First-principles data

TaSi2 (space group P6222), Cl migration by the interstitial mechanism / r2SCAN+rVV10 on rescaled r2SCAN geometries (remark: not checked against measurements) / migration energy E_m within the (001) plane excluding ZPE: 0.82 eV / diffusion barrier in the (001) plane with r2SCAN zero-point correction: 0.82 eV
Ru2Al3 (space group I4/mmm), S migration by the interstitial mechanism / r²SCAN (remark: not checked against measurements) / migration energy E_m within the (001) plane excluding ZPE: 2.35 eV / (001) in-plane migration barrier with zero-point correction: 2.34 eV
hafnium diboride (space group P6/mmm), H(i) diffusion / r2SCAN+rVV10 on rescaled r2SCAN geometries (remark: not checked against measurements) / migration energy E_m within the (001) plane excluding ZPE: 0.57 eV / diffusion barrier in the (001) plane with r2SCAN zero-point correction: 0.54 eV
rhenium (space group P63/mmc), C(i) diffusion / r²SCAN (remark: this method missed its lab check on diffusivities) / migration energy E_m within the (001) plane excluding ZPE: 2.47 eV / (001) in-plane migration barrier with zero-point correction: 2.42 eV
Ni2Al3 (space group P-3m1), Br(i) diffusion, at rest Br takes a site of Ni and pushes that atom out / r2SCAN+rVV10 on rescaled r2SCAN geometries (remark: not checked against measurements; the lowest interstitial has a host atom off its site, which may take a high barrier to reach; reaching this path from the most stable site may cost more) / migration energy E_m within the (001) plane excluding ZPE: 1.01 eV / diffusion barrier in the (001) plane with r2SCAN zero-point correction: 0.99 eV